La2ThO5 (R-3m)
functional: r2SCAN
E$_{f}$: -3.9 eV per atom

Sc$_{4}$O$_{5}$S (No. 164)
functional: HSE06
calculated direct gap E$_{g}$^dir: 3.99 eV

Cd$_{2}$GeS$_{4}$ (No. 82), (0 0 1) surface
functional: HSE06, with the vacuum from r2SCAN
HSE06 ionization potential: 6.49 eV
EA (HSE06): 3.69 eV

PbCdCl6 (P312)
functional: r2SCAN+rVV10
magnetic moment per atom: 0.0 μB per atom

Os2Pt2Ag (P-3m1), face: (0 0 1)
functional: BEEF-vdW, with faces that a learned potential relaxed and DFT didn't
formation energy of a 5 nm nanoparticle from MLIP-relaxed slabs (no DFT relaxation): 0.348 eV per atom

Si, doped with 10^18 cm⁻³ In and 10^19.8 cm⁻³ Sb, grown at 900 °C
functional: VASP (PBEsol)
remark: in holes, at the solubility limit
base-10 logarithm of the doping limit per cm³: 12.08

silicon (111) surface strained by −0.8% with arsenic, hydrogen and phosphorus each occupying a third of the sites
functional: HSE06
ionisation potential I$_{p}$: 5.43 eV
surface electron affinity: 4.38 eV

RbNa3Th2P4 (P-3m1)
functional: HSE06
calculated direct gap E$_{g}$^dir: 1.74 eV

Cs$_{2}$PdCl$_{4}$ (No. 139)
functional: r2SCAN+rVV10
E$_{f}$: -1.7 eV per atom

TlLuS$_{2}$ (No. 194)
functional: r2SCAN+rVV10
E$_{f}$: -1.7 eV per atom

Si$_{2}$O$_{3}$Cl$_{2}$ (No. 150), (0001) surface
functional: band alignment in G0W0 (on r2SCAN's bands)
G0W0 ionization potential: 10.85 eV
depth of the G0W0 conduction band minimum below the vacuum level at the most stable surface: 1.10 eV

Si, doped with 10^20.62 cm⁻³ Ga, grown at 900 °C
functional: VASP (PBEsol with hybrid band edges)
remark: in holes, at the solubility limit
base-10 logarithm of the doping limit per cm³: 19.47